tetragonal FeRh2Co (I-4m2) | HSE12s | density of states within about 0.4 eV of the Fermi level: 0.490 states/eV per atom | spin polarisation near the Fermi level: -49.60 % | largest spin moment on one atom: 3.621 μB